Simulation summary

crystal & space group & functional & full-matrix-element hole mobility [cm²/(V s)] \\
\hline
ZnAs2 & P21/c & full matrix elements in PBEsol, on HSE06's bands & 160 \\